First-principles data

According to RPBE//r²SCAN+rVV10, the reaction 1/2 I2(g) → I(surface) on Pt(111) slab, initially bare, with I surface coverage of 11.2 atoms per square nanometre (0.80 nm² surface cell) (remark: r2SCAN+rVV10 missed its lab check; a rebuilt layer, which a real surface needn't reach; r2SCAN+rVV10's magnetism here may be an artefact) has a mean reaction energy (from 7.5 per nm² up to this coverage) of 0.15 eV.
At the r²SCAN+rVV10 level, the reaction HF(g) → HF(surface, split or whole) on GaN(10-10):NH2,H (one NH2 per top Ga, one H per top N) + 8.1 HF nm⁻² (0.99 nm² surface cell) (remark: not checked against measurements) shows a mean reaction energy (from zero up to this coverage) of -1.38 eV and a mean reaction energy (from 6.1 per nm² up to this coverage) of -1.24 eV.
At the rev-vdW-DF2//r²SCAN+rVV10 level, the reaction H(surface) + 1/2 I2(g) → I(surface) + 1/2 H2(g) on H-terminated 4H-SiC(000-1) (one H per top C) with 12.2 H per nm² replaced by I (0.98 nm² surface cell) (remark: r2SCAN+rVV10 missed its lab check on metals; a rebuilt layer, which a real surface needn't reach; on the hexagonally stacked one of this polytype's two terraces) shows a mean reaction energy (from zero up to this coverage) of 1.57 eV.
At the r²SCAN+rVV10 level, the reaction O(surface) + 1/2 S2(g) → S(surface) + 1/2 O2(g) on initially bare MgO(100) with 11.4 O per 100 Å² replaced by S (1.41 nm² surface cell) (remark: not checked against measurements; a rebuilt layer, which a real surface needn't reach; the slab may be too thin) shows a mean reaction energy (from zero up to this coverage) of 2.47 eV.
At the rev-vdW-DF2//r²SCAN+rVV10 level, the reaction HCl(g) → HCl(surface, split or whole) on restructured amorphous SiO2 surface bearing free OH groups following uptake of 4.1 HCl per nm² (1.45 nm² surface cell) (remark: not checked against measurements; a rebuilt layer, which a real surface needn't reach; its edge-sharing tetrahedra may be unusually reactive; one patch of a glass that a learned potential made) shows a mean reaction energy (from zero up to this coverage) of -0.89 eV and a mean reaction energy (from 2.8 per nm² up to this coverage) of -0.32 eV.
At the r²SCAN+rVV10 level, the reaction N(surface) + 3 HBr(g) → 3 Br(surface) + NH3(g) on rearranged, initially bare β-Si3N4(0001) with 0.7 N/nm² each replaced by 3 Br (1.50 nm² surface cell) (remark: not checked against measurements; a rebuilt layer, which a real surface needn't reach; its edge-sharing tetrahedra may be unusually reactive) shows a mean reaction energy (from zero up to this coverage) of -6.45 eV.
At the rev-vdW-DF2//r²SCAN+rVV10 level, the reaction HBr(g) → Br(surface) + 1/2 H2(g) on Rh(111) slab, initially bare, with Br surface coverage of 8.0 atoms per square nanometre (0.75 nm² surface cell) (remark: r2SCAN+rVV10 missed its lab check; r2SCAN+rVV10's magnetism here may be an artefact) shows a mean reaction energy (from zero up to this coverage) of -1.17 eV.
At the rev-vdW-DF2//r²SCAN+rVV10 level, the reaction O(surface) + 2 HBr(g) → 2 Br(surface) + H2O(g) on surface obtained from bare rutile SnO2(110) by removing 2.3 O per nm² and incorporating 2 Br for every O lost (1.29 nm² surface cell) (remark: not checked against measurements; sensitive to the slab's thickness) shows a mean reaction energy (from zero up to this coverage) of -2.16 eV and a mean reaction energy (from 1.6 per nm² up to this coverage) of -2.00 eV.
According to rev-vdW-DF2//r²SCAN+rVV10, the reaction H(surface) + 1/2 Cl2(g) → Cl(surface) + 1/2 H2(g) on H-capped Ge(100)-(2×1) dimer surface, one H per dimer atom, after Cl substitution of 4.7 H per square nanometre (1.28 nm² surface cell) (remark: r2SCAN+rVV10 missed its lab check on metals) has a mean reaction energy (from zero up to this coverage) of -1.53 eV.
At the RPBE//r²SCAN+rVV10 level, the reaction F(g) → F(surface) on Nb(110) slab, initially bare, with F surface coverage of 9.8 atoms per square nanometre (0.92 nm² surface cell) (remark: r2SCAN+rVV10 missed its lab check) shows a mean reaction energy (from zero up to this coverage) of -5.35 eV.
At the RPBE//r²SCAN+rVV10 level, the reaction HF(g) → HF(surface, split or whole) on initially clean α-Al2O3(1-102) surface after adsorption of 12.3 HF molecules per nm² (1.22 nm² surface cell) (remark: not checked against measurements; a rebuilt layer, which a real surface needn't reach) shows a mean reaction energy (from zero up to this coverage) of -1.23 eV and a mean reaction energy (from 8.2 per nm² up to this coverage) of -0.58 eV.
At the RPBE//r²SCAN+rVV10 level, the reaction OH(surface) + HF(g) → F(surface) + H2O(g) on Si(111) surface with every top-layer Si capped by one OH, after 2.6 OH per nm² are exchanged for F (1.15 nm² surface cell) (remark: r2SCAN+rVV10 missed its lab check on metals) shows a mean reaction energy (from zero up to this coverage) of -0.38 eV and a mean reaction energy (from 0.9 per nm² up to this coverage) of -0.38 eV.